- Ni6FeMn (P4/mmm), (001) plane strained biaxially by -0.8%: MEAM (force field) volume 11.2 Å³ per atom
- Sn2AgIrHf2 (R3m), -0.8% [1-100] uniaxial strain: SCAN computed smallest direct gap 1.395 eV
- Re5FeSn2 (Amm2), at 15 GPa: rVV10 net magnetic moment 0.19 μB per atom
- Ta5Nb (P2/m), -2.4% uniaxial strain along [001]: PBEsol longest distance from Ta to its first shell of neighbours 3.314 Å, mean transverse strain 0.895 %
- Sn2S2SeTe (P3m1): PBE+D3 formation energy -0.28 eV per atom
- Cd2Pt (Fm-3m), fixed PtGa2 cell: PBE bulk modulus 215 GPa
- TiWC (R3m), fixed ZrTiC cell: PBE mean distance to the nearest neighbour 2.176 Å, mean distance from the W site to its 3 nearest neighbours 2.165 Å
- Sn2GeO3 (P-6m2): PBEsol density 6.889 g/cm³, mean distance to the nearest neighbour 2.422 Å, lattice constant a 3.218 Å, lattice constant c 9.626 Å, mean distance from the Sn site to its 6 nearest neighbours 2.507 Å